Q: What does r2SCAN+rVV10 give for Pd3PtGe4 in Pm (remark: doubtful: it includes the strain energy of another functional's geometry)?
A: The E_mix (ref. PtGe and PdGe, both Pnma) is -8.675 meV/atom.